DFT results

ordered Hg₀.₂₅Zn₀.₇₅S₀.₅Se₀.₅ in Amm2, orthorhombic by GLLB-SC -> electron effective mass m* 0.12 m₀
LuHgAlC₂ in P-4m2, tetragonal by optB88-vdW -> directionally averaged hole effective mass (harmonic mean) 0.655 m₀
KSbO₃ in R-3, rhombohedral by r²SCAN+rVV10 -> electron effective mass m* 0.44 m₀
ReMoWS₉ in P3m1, trigonal by r2SCAN -> atomic volume 27.0 Å³/atom